{"compound": "Zn3CdIn2P2N8", "space_group": "P1", "method": "HSE06", "remark": "doubtful: it includes the strain energy of another functional's geometry", "energy of mixing from Zn2InPN4 and Cd2InPN4 in the Pmn21 structure [meV/atom]": 12.56}